formula  symmetry  case  method  result
Pt (platinum)  Fm-3m, no. 225  [011] step on the (100) surface, unreconstructed, one layer high, from the vicinal (3 -1 1) surface with terraces 4.2 Å wide  PBEsol  lowering of the step energy by relaxation (per period) 115 meV; number of missing neighbours per period (within 3.32 Å, beyond the terraces') 1; step period 2.77 Å; step height 1.96 Å
Rh (rhodium)  Fm-3m, no. 225  [1-12] step on the (110) surface, unreconstructed, one layer high, from the vicinal (7 5 -1) surface with terraces 6.5 Å wide  PBEsol  lowering of the step energy by relaxation (per period) 16 meV; number of missing neighbours per period (within 3.20 Å, beyond the terraces') 1; step period 4.62 Å; step height 1.33 Å
Ir (iridium)  Fm-3m, no. 225  [1-10] step on the (110) surface, unreconstructed, one layer high, from the vicinal (7 7 -1) surface with terraces 13.4 Å wide  PBEsol  lowering of the step energy by relaxation (per period) 52 meV; number of missing neighbours per period (within 3.25 Å, beyond the terraces') 0.00; step period 2.71 Å; step height 1.36 Å
Ni (nickel)  Fm-3m, no. 225  A-type step on the (111) surface, unreconstructed, one layer high, from the vicinal (112) surface with terraces 5.7 Å wide  PBEsol  lowering of the step energy by relaxation (per period) 47 meV; number of missing neighbours per period (within 2.94 Å, beyond the terraces') 2; step period 2.45 Å; step height 2.00 Å
Co (cobalt)  P6_3/mmc, no. 194  [0001] step on the (10-10) surface, unreconstructed, terrace ending in a close pair of planes, one layer high, from the vicinal (6-1-50) surface with terraces 13.5 Å wide, second lowest-energy edge termination in PBEsol, whose least coordinated atom is Co with 5 neighbours  PBEsol  lowering of the step energy by relaxation (per period) 126 meV; number of missing neighbours per period (within 2.92 Å, beyond the terraces') 5; step period 3.96 Å; step height 2.13 Å